DFT results

C12H11ClO in Cc was studied in r²SCAN+rVV10 shifted to the HSE06 gap, where its refractive index at 589 nm for light polarized along c equals 1.58, its RI (589 nm, ⊥ bc plane) equals 2.19 and its index of refraction along b at a wavelength of 589 nm equals 2.23.